Formula; Space group; Case; Functional; Remark; Average v_F [10⁵ m/s]
Ti2WPt; Fm-3m; on the lattice of Ti2WCu; PBEsol; doubtful; 3.740
MoGeO2; C2/m; -; MGGAC; -; 6.588
GaIrMgSr; R3m; -; r2SCAN-L; doubtful; 4.388
InAuPd2; P4/mmm; -; PBEsol; doubtful; 5.662